Simulation summary

Within LAK + Boltzmann transport with a constant relaxation time, CsCl-type ScAl (r2SCAN-relaxed structure) (remark: the same calculation in r2SCAN missed its lab check on Hall coefficients for a constant mean free path) is found to have an ordinary weak-field Hall coefficient at 295 K (negative if electron-like) of -0.927 ×10⁻¹⁰ m³/C.

the gas-phase dissociation Ru(MeCp)2⁺ → Ru(MeCp)⁺ + MeCp was studied in ωB97M-V//ωB97X-D3(BJ) (remark: not checked against measurements), where its dissociation energy at 0 K equals 4.49 eV.

the 180° domain boundary on (314̄0) in wurtzite AlN (IDB* wall with one kink per 3.5 unit cells, moving by kink propagation, +2% biaxial strain in the basal plane) was studied in r²SCAN+rVV10 (remark: not checked against measurements; small changes of the gap are unreliable), where its theoretical band gap (of a single domain, on the supercell's k-mesh) equals 4.47 eV, its theoretical band gap (with the walls, on the supercell's k-mesh) equals 4.36 eV, its valence band edge relative to a single domain's equals 0.08 eV and its conduction band edge relative to a single domain's equals -0.03 eV.

An aluminum-vacancy complex in cubic niobium (Im3̄m) (most stable configuration on the diffusion path) was studied in GGA-PBEsol (remark: a rival form or path lies close; this method missed its lab check), where its relaxation volume equals -10.3 Å³.

Within LAK on r²SCAN geometries, an O atom (bonded to 2 In and 2 Zn; 3.04 Å from the defect) at interstitial H (charge +1; as a hydroxyl; nearest metals In at 2.6 Å, In at 2.7 Å, Zn at 2.9 Å, In at 3.2 Å and In at 3.3 Å) in amorphous 4:2:3 indium-gallium-zinc oxide (remark: such values missed their lab check; a learned potential made the glass; the sign means little, as η is near 1) is found to have a quadrupole coupling C_Q of ¹⁷O of -1.40 MHz.

Ge_Sn point defect in suspended monolayer 1T-SnS₂ was studied in r²SCAN+rVV10 + SOC (remark: one charge is never the lowest in HSE06 (negative U); such values missed their lab check), where its transition level above valence band (+2/+1) equals 0.15 eV, its transition level below conduction band (+2/+1) equals 1.81 eV, its transition level relative to the vacuum level (+2/+1) equals -6.96 eV, its transition level above valence band (+1/0) equals -0.40 eV, its transition level below conduction band (+1/0) equals 2.35 eV and its transition level relative to the vacuum level (+1/0) equals -7.51 eV.

The reaction SiMe(NMe2)3 → SiC7H21N3(H)* (in which the surface's O-H bond parts, with what it took from the surface in brackets; SiMe(NMe2)3 = tris(dimethylamino)(methyl)silane) on amorphous SiO2 with 4.1 OH per nm² (1.45 nm² cell, gas at 10 Pa) was studied in transition-state theory on optB88-vdW//r²SCAN+rVV10 (remark: r2SCAN+rVV10 missed its lab check on sticking probabilities; one patch of a glass that a learned potential made; the adsorbed and transition states count from slightly different forms of the surface; the reference surface relaxed to a lower form; the slab has a lower form), where its Arrhenius activation energy of the reaction from the adsorbed state (250 °C) equals 0.18 eV, its log10 of the rate constant of the reaction from the adsorbed state in s⁻¹ (250 °C) equals 12.4 and its log10 of the forward rate per site in s⁻¹, ignoring the reverse reaction (250 °C) equals 4.2.

The reaction Si-C + CH3OH → Si-OCH3 + H-C of one molecule with one Si-C bond in hydrogenated amorphous silicon carbon nitride (SiCN:H) with 39 at.% H (model composition Si₃₆N₂₂C₂₈H₅₄) (one site picked for a low product, d(Si–C) = 1.89 Å, CN(attacked Si) = 1 H + 1 N + 2 C, CN(leaving C) = 1 H + 3 Si, angles at C = 90°, 110° and 146° to this bond) was studied in r²SCAN+rVV10 (remark: not checked against measurements; the glass is a bond-switching model), where its energy of the molecule beside the bond before it reacts (relative to the free gas and the empty glass) equals -0.59 eV.